{"compound": "KAlSi3O8", "space_group": "P-1", "system": "(-111) surface", "method": "DFT (r2SCAN)", "surface energy σ [J m⁻²]": 1.06}
{"compound": "spinel magnesium cobaltite(100) surface", "system": "spin-restricted", "method": "r2SCAN+U", "surface energy σ [J m⁻²]": 1.63}
{"compound": "AsCaLi(210) surface", "space_group": "Pnma", "method": "r2SCAN+rVV10", "surface energy σ [J m⁻²]": 0.92}
{"compound": "Ge₄InLi₂Y₄(100) surface", "space_group": "C2/m", "method": "DFT (r2SCAN)", "surface energy σ [J m⁻²]": 1.04}